Simulation summary

* Si dangling bond (backed by three Si) with added F near the interface of nitrided SiO2 on Si(001), 1.4 Å deep in Si, measured from interface 1: hybrid DFT (HSE06) (remark: one site in one model; shallow levels aren't counted; a lower structure may be missing) charge state stable for all Fermi levels in the Si band gap 0.00 e